DFT results

With DFT-PBEsol, we obtain for ZrO<sub>2</sub> (polar orthorhombic, No. 29) doped with Al and V on 3.12% and 3.12% of the cation sites respectively (0 GPa, one Zr<sub>30</sub>AlVO<sub>64</sub> quasirandom supercell, spatially uniform +P to −P switching, tetragonal pathway) (remark: the same calculation in r2SCAN+rVV10 missed its lab check; real films switch at far lower fields) an intrinsic switching field from the maximum slope of the energy path, forward of 7.7 MV/cm and a homogeneous-switching coercive field from the path's steepest slope, backward of 6.7 MV/cm.

Calculations on a Ga DB (Sb_2O back-bonded) near Al<sub>2</sub>O<sub>3</sub>/GaSb(001) with Ga termination (0.2 Å into the GaSb from interface 1, the upper cation-terminated (001) face of GaSb against Al2O3, total charge 0, reaction: Ga• + H2O → Ga-OH + H) with DFT-HSE06 (remark: one path at one site in one model; the released atom ends up bonded, not free; more than one step, with one saddle converged; the products have a lower arrangement; not checked against measurements) yield a reverse energy barrier of 0.88 eV.

Calculations on an interstitial H atom in zircon-type ZrSiO<sub>4</sub> (charge 0, spin 1/2, about C1 symmetry, nucleus: O with 1 Si at 1.61 Å and 2 Zr at 2.19 Å, 2.19 Å from the atom with the most spin) with DFT-HSE06 (remark: this charge is never the stable one) yield an isotropic ¹⁷O hyperfine constant A<sub>iso</sub> of 5.32 MHz, an anisotropic ¹⁷O hyperfine coupling constant b (A∥ = a + 2b) of -2.24 MHz, a N↑ − N↓ in the atom's Voronoi cell of 0.046 electrons, a s-orbital spin population in the atom's PAW sphere of -0.001 electrons and a N<sub>p</sub>↑ − N<sub>p</sub>↓ in the atom's PAW sphere of 0.003 electrons.

With rev-vdW-DF2, we obtain for the band of the antisymmetric B-H stretch of BH2 bonded to two Ge (one mode per cell) at the reacting site after the step B2H6(g) → BH3* + BH3(g) (at two bonded surface atoms (bare Ge and bare Ge)) on Si(110) with adsorbed H covering the rest of the surface (cell covering 1.3 square nanometres) (remark: the product may have lower forms) a bond length averaged over the stretching bonds of 1.200 angstrom.

With DFT-HSE06, we obtain for a substitutional Fe impurity at the La site in A-type La<sub>2</sub>O<sub>3</sub> (Q = +3, S = 2, ~C1) (remark: this charge is never the stable one; a lower, rearranged state exists) a net spin magnetization summed over all Fe sites of 2.61 electrons, a net spin magnetization summed over all La sites of 0.03 electrons and a net spin magnetization summed over all O sites of 1.36 electrons.

With HSE06 ΔSCF on r2SCAN geometries, we obtain for a defect pair of a substitutional Hf impurity at the Al site and a substitutional La impurity at the Al site in α-Al<sub>2</sub>O<sub>3</sub> (R-3c, No. 167) (charge +1, atom: O with 2 Al at 1.86 to 1.87 Å, 1 Hf at 2.07 Å and 1 La at 2.55 Å, 2.1 Å from the defect) (remark: such values missed their lab check) an E<sub>B</sub>(O 1s) − E<sub>B</sub>(O 1s, perfect crystal) of 0.04 eV.

With DFT-r2SCAN, we obtain for an In atom (bonded to 6 O; 3.44 Å from the defect) at an O vacancy holding one H (charge +1; as H on metal; the missing O was bonded to 3 In and 1 Zn; nearest metals In at 2.1 Å, In at 2.2 Å, In at 2.6 Å, Zn at 3.3 Å and In at 3.4 Å) in a-In-Zn-O (cation ratio In:Zn = 5:1) (remark: not checked against measurements; a learned potential made the glass; without the cell's charged background, about 0.2 eV higher per unit of positive charge; with the core hole its sign may differ) an initial-state In 1s core-level shift (CLS) from the mean In binding energy in the defect-free film of 0.21 eV and a change in the atom's initial-state In 1s binding energy on introducing the defect of 0.04 eV.

With HSE06 on r2SCAN geometries, we obtain for BP (F-43m) with Ge on 3.12% of the P sites (1.3×10²¹ cm⁻³) (periodic array of neutral dopants, at the undoped r2SCAN lattice, no spin-orbit coupling) (remark: this method missed its lab check) a computed band gap change of the undoped host at the same hole concentration in a jellium background of -0.018 eV, an optical effective mass m*<sub>opt</sub> of the dopant-free host with as many holes and a uniform neutralizing background of 0.411 m_e and a ħω_p (unscreened, undoped host with jellium background, equal hole density) of 2.12 eV.